First-principles data

| compound | space group | method | bulk modulus B [GPa] |
|---|---|---|---|
| RbNiVO4 | R-3 | r2SCAN+U | 60 |